DFT results

ZrTaOs (#74) by r²SCAN => volume 18 Å³/atom
LaWO5 (Cmmm) by r²SCAN+rVV10 => volume 13 Å³/atom
Cu2CoSe3 (#194) by HSE06+D3 => density 6.79 g/cm³
Cr2VO5 (Cc) by r²SCAN+U => density 4.87 g/cm³, energy above competing phases 23 meV/atom
BiSbCl8 (#2), (010) facet by r²SCAN+rVV10 (remark: may be polar) => surface energy 0.2 J/m2
AuTaSe (Cc) by r²SCAN+rVV10 => formation energy -0.5 eV/atom
Fe3Sb2 (#12) by r²SCAN+rVV10 (remark: the magnetic order is undecided) => net magnetic moment 0.0 μB/atom
ScRhB (#10) by r²SCAN => bulk modulus 182 GPa
Ba2NiPdO5 (P-1) by r²SCAN+U => largest atomic moment 0.89 μB, magnetisation 0.00 T, lead of parallel spins over the best other order -3 meV per magnetic atom
Cu5InO4 (#13) by r²SCAN => volume 13 Å³/atom
LaCuSiTe4 (#40), nonmagnetic calculation by r²SCAN+rVV10 => formation energy -0.7 eV/atom
LaTh2Sb3Te (#9) by r²SCAN+rVV10 => formation energy -1.3 eV/atom
SrLa2Re4O12 (#146) by HSE (remark: the magnetic order is undecided) => largest atomic moment 0.86 μB, magnetisation 0.00 T
Mg2O(CN2) (#123) by r²SCAN+rVV10 => volume 13 Å³/atom
ScWP2 (#1) by r²SCAN+rVV10 => net magnetic moment 0.0 μB/atom
SnVO2 (#58) by r²SCAN+U+rVV10 (remark: the magnetic order is undecided) => net magnetic moment 0.5 μB/atom
MnCoAs (#129) by r²SCAN => shear modulus 57 GPa, Young's modulus 147 GPa
AgAuNb4Br4F24 (P-1), (01-1) surface by r²SCAN+rVV10 => surface energy 0.2 J/m2
MgMo2Se7 (P1) by r²SCAN+rVV10 => density 5.52 g/cm³, energy above competing phases 49 meV/atom, cohesive energy 3.98 eV/atom
CuGa2AsSe2 (#119), (001) facet by r²SCAN => ionization energy 4.9 eV
Sr2MoO4 (#56) by r²SCAN+U => bulk modulus 132 GPa
Ti7Mn8Sn5 (#83) by r²SCAN => density 6.61 g/cm³, energy above competing phases 28 meV/atom, cohesive energy 3.97 eV/atom, states at Fermi level 0.78 per eV per atom
Al3O3N (R-3m) by the RPA on formation and cohesion (on r²SCAN's orbitals) => cohesive energy by the RPA 5.95 eV per atom, formation energy by the RPA -2.84 eV per atom
Pd3C2 (#12) by r²SCAN => formation energy 0.1 eV/atom
Ni2Al2O5 (#11) by r²SCAN+U => largest atomic moment 1.65 μB, magnetisation 0.00 T, lead of parallel spins over the best other order -108 meV per magnetic atom
Cu4CrTiO6 (#8) by r²SCAN+U (remark: the magnetic order is undecided) => net magnetic moment 0.2 μB/atom
Fe5Pd6Pt7 (Pmm2) by r²SCAN => density 14.60 g/cm³, cohesive energy 5.11 eV/atom, states at Fermi level 0.657 per eV per atom
W5AuBi (#115) by r²SCAN => volume 19 Å³/atom
RbSrSi2NH6F22 (#1), start: r²SCAN by GW (G0W0@r²SCAN) => computed band gap 11.0 eV
FePt2Cu (#123) by r²SCAN => volume 14 Å³/atom
Zn2GaSbN4 (#82) by r²SCAN => bulk modulus 164 GPa
MnCoGa8 (#221) by r²SCAN => net magnetic moment 0.2 μB/atom